DFT results

r²SCAN on HSE06 geometries gives interstitial N neighboring a Ga-for-Al substitution in AlN (aluminum nitride) (charge +1, spin 1, about Cs symmetry, nucleus: N with 1 N at 1.27 Å, 1 Al at 1.90 Å and 1 Ga at 1.96 Å, part of the defect and with the most spin) a ¹⁴N nuclear quadrupole coupling constant of -1.22 MHz and an atomic spin population (Voronoi partitioning) of 0.837 electrons.

r²SCAN on HSE06 geometries gives an Ag-for-Si substitution in β-silicon nitride (charge -1, spin 1, about Cs symmetry, nucleus: N with 2 Si at 1.67 to 1.68 Å and 1 Ag at 2.08 Å, 2.08 Å from the atom with the most spin) (remark: the sign means little, as η is near 1) a ¹⁴N nuclear quadrupole coupling constant of -3.46 MHz.

PBEsol on HSE06 geometries predicts that a H interstitial neighboring a missing N atom in cubic boron nitride (charge +1, spin 1/2, about C3v symmetry, nucleus: N with 4 B at 1.54 to 1.56 Å, 2.21 Å from the atom with the most spin, mean of 3 alike) (remark: the sign means little, as η is near 1) has a ¹⁴N nuclear quadrupole coupling constant of 0.21 MHz.

DD-PBE0 on HSE06 geometries gives a Co-for-Si substitution in Si2N2O (disilicon dinitride oxide) (Cmc21) (charge -2, spin 3/2, about C1 symmetry, nucleus: N with 2 Si at 1.65 Å and 1 Co at 1.96 Å, 1.96 Å from the atom with the most spin, the lower in isotropic coupling's size of 2 such) (remark: the sign means little, as η is near 1) a ¹⁴N nuclear quadrupole coupling constant of -1.22 MHz.

r²SCAN on HSE06 geometries predicts that a Fe-for-Ga substitution neighboring an Al-for-Ga substitution in GaN (gallium nitride) (charge 0, spin 5/2, about C1 symmetry, nucleus: N with 3 Ga at 1.95 Å and 1 Fe at 1.97 Å, 1.97 Å from the atom with the most spin) has a ¹⁴N nuclear quadrupole coupling constant of -0.73 MHz and an atomic spin population (Voronoi partitioning) of 0.186 electrons.